| Compound | Space group | System | Functional | net magnetic moment μ [μ_B/atom] |
|---|---|---|---|---|
| CrPS₄ | C2/m, monoclinic | -2.25% biaxial strain in the (001) plane | RPBE | 0.50 |